ordered In0.375Ga0.125Al0.5As in Pm was studied in DFT (PBEsol), where its Hill-averaged shear modulus GH equals 34.26 GPa, its Young's modulus (Voigt–Reuss–Hill average) equals 87.48 GPa, its polycrystalline Poisson's ratio ν (Hill average) equals 0.277 and its theoretical Vickers hardness (Hv, empirical model) equals 5.174 GPa.